DFT results

With r2SCAN+rVV10, we obtain for K(110) on TiB(210) (FeB structure) an interfacial work of separation of 1.01 J/m2, an effective work of adhesion min(W_sep, 2γ_metal) of 0.26 J/m2, a contact angle of 0 deg and an interfacial separation of 2.59 angstrom.
With r2SCAN+rVV10, we obtain for I4/mmm SnF4(001) on R3m InSe(0001) an interfacial work of separation of 0.16 J/m2, a minimum atom–atom distance between film and substrate of 2.96 angstrom and a dipole potential step across the interface of 1.30 eV.